First-principles data

Crystal & Space group & Theory & Volume [A^3/atom] \\
\hline
orthorhombic NiMg2O3 & Immm & rigid-ion Morse (force field) & 9.4 \\